First-principles data

At the DFT (r2SCAN) level, an O atom (bonded to 1 In, 1 Ga and 1 Zn; to 1 In, 2 Ga and 1 Zn without the defect; 2.78 Å from the defect) at an O vacancy holding one H (charge -1; as H on metal; the missing O was bonded to 3 In and 1 Ga; nearest metals In at 2.1 Å, In at 2.3 Å, Ga at 2.4 Å, In at 2.6 Å and Ga at 3.7 Å) in amorphous form of InGaZnO4 (remark: such values missed their lab check; a learned potential made the glass; metals trap two of the electrons, and in HSE06 such forms are almost never as stable as charge +1) shows a quadrupole coupling C_Q of ¹⁷O of 4.35 MHz and a field-gradient asymmetry η of 0.71.